Cu<sub>8</sub>Ge in I4/mmm; HSE06; volume: 12.3 Å³/atom